Computed values

YTeS in Immm was studied in r2SCAN+rVV10, where its partial DOS of Y 4d states at EF per eV and Y atom equals 0.043, its partial DOS of Te 5s states at EF per eV and Te atom equals 0.027, its partial DOS of Te 5p states at EF per eV and Te atom equals 0.29 and its partial DOS of S 3p states at EF per eV and S atom equals 0.015.